DFT results

rVV10 run on monoclinic NbAsSe5 (P2_1/m, no. 11), sheet, 1 layer finished: formation energy from the elements = -0.29 eV/atom
LDA run on monoclinic InAgSe2 (P2_1, no. 4) finished: calculated VBM–CBM gap = 0.00 eV; vs experiment: InAgSe2 (I-42d): band gap 1.18 eV
PBEsol run on orthorhombic InZn2AgSr (Imm2, no. 44) finished: bulk elastic modulus = 57 GPa
MACE-MPA-0 (machine-learned potential) run on Ca2CuFeO3Se (P4/nmm) (remark: without LO-TO splitting) finished: highest Γ-point phonon frequency = 677 cm⁻¹
r²SCAN+SOC run on A15 Mo3Ge (Pm-3n, no. 223), Y at the Mo position, 1 in 24 (remark: doubtful: it includes the strain energy of another functional's geometry) finished: substitution energy = 1.11 eV
PBEsol run on Ta2FeIr2NiZn2 (P-4m2) finished: a = 4.001 Å, lattice parameter c = 6.859 Å
r²SCAN+rVV10 run on orthorhombic MoNiO4(110) (Cmcm, no. 63), 4.7 Å film finished: magnetic moment = 0.33 μB/atom
HSE06 run on Ga7P4As3 (Imm2), Al substituting for Ga (next to 3 As and 1 P), 1 in 14 finished: calculated maximum gap around the Fermi energy = 1.992 eV, calculated highest occupied to lowest unoccupied eigenvalue gap = 1.992 eV
r²SCAN+D3(BJ) run on BiGaO3 (Pnma), (001) surface, 10.8 Å film (remark: doubtful: the cells may differ in a second way, such as a distortion that only some of them made, so their differences needn't come from the stated change) finished: γ_surf = 0.80 J m⁻²
BLYP run on trigonal Ca3STe2(11-20) (P-3m1, no. 164), 8.6 Å film finished: VBM depth below vacuum = 4.27 eV
BEEF-vdW run on orthorhombic CdCa2Sb2(100) (Cmc2_1, no. 36), 9.2 Å film finished: VBM depth below vacuum = 4.28 eV
HSE06 run on Mg6Pt5Ag (P2/m), (001) surface, 6.8 Å film (remark: doubtful) finished: density of electronic states g(E) within roughly 0.2 eV on either side of the Fermi level = 0.262 states/eV per atom
HSE06 run on rhombohedral Pb3MgS2Se2(10-10) (R-3m, no. 166), 3.6 Å film finished: calculated VBM–CBM gap = 0.83 eV
PBEsol run on Zn4ZrHf, (100) film, about 8 Å thick ({11-20} on the underlying hexagonal axes), with Cd for the outermost Zn finished: average nearest-neighbor distance = 2.653 Å, distance between the outermost atomic planes = 7.530 Å, nearest-neighbour separation between a substitutional atom and the host film = 2.913 Å
PBEsol run on cubic V12Ge3As (Fm-3, no. 202) finished: density of electronic states g(E) within roughly 0.4 eV on either side of the Fermi level = 1.202 states/eV per atom, ΔH_mix relative to V3Ge (Pm-3n) and V3As (Pm-3n) = -1.656 meV/atom
optB86b-vdW run on orthorhombic YGe(100) (Pnma, no. 62), 3.9 Å film finished: E_vac − EF = 3.01 eV